Compound; System; Functional; Remark; Result
N2H4* → NH2NH* + H* on Cp-precovered Rh(111) (1.3 Cp/nm²); supercell area of 1.57 nm²; harmonic transition-state theory on RPBE//rev-vdW-DF2; -; "log10 k_fwd (s⁻¹) at 200 °C 6.6; log10 k_fwd (s⁻¹) at 300 °C 7.7; log10 k_fwd (s⁻¹) at 400 °C 8.5; common logarithm of the rate constant of the back reaction in s⁻¹ per site, at 300 °C and unit coverages 4.5"
BH3* → BH2* + H* on Cp-precovered Mo(110) (2.3 Cp/nm²); supercell area of 1.75 nm²; harmonic transition-state theory on r²SCAN+rVV10//rev-vdW-DF2; "the same calculation in rev-vdW-DF2 missed its lab check on clean surfaces' barriers; the barrier may be too high, as the path starts above the reactants' lowest state"; "log10 k_fwd (s⁻¹) at 200 °C 8.5; log10 k_fwd (s⁻¹) at 300 °C 9.4; log10 k_fwd (s⁻¹) at 400 °C 10.1; common logarithm of the rate constant of the back reaction in s⁻¹ per site, at 300 °C and unit coverages 6.2"
the reaction Ir(MeCp)(cod)* → Ir(MeCp)* + cod* on Ir(100); cod: 1,5-cyclooctadiene; harmonic transition-state theory on optB88-vdW//rev-vdW-DF2; "the same calculation in rev-vdW-DF2 missed its lab check on barriers; the path may rise further; only an estimate, as no saddle converged"; "log10 k_fwd (s⁻¹) at 200 °C -2.1; log10 k_fwd (s⁻¹) at 300 °C 0.6; log10 k_fwd (s⁻¹) at 400 °C 2.5; common logarithm of the rate constant of the back reaction in s⁻¹ per site, at 300 °C and unit coverages -30.1; log10 γ at 300 °C, γ = reaction probability per gas-surface collision -2.5"
dissociation of adsorbed HCOOH into adsorbed CHOH and O on CH2CHCHCH2-precovered Ru(0001) (2.0 CH2CHCHCH2 per nm²); supercell area of 1.02 nm²; harmonic transition-state theory on rev-vdW-DF2; this method missed its lab check on clean surfaces' barriers; "log10 k_fwd (s⁻¹) at 200 °C 4.1; log10 k_fwd (s⁻¹) at 300 °C 5.6; log10 k_fwd (s⁻¹) at 400 °C 6.6"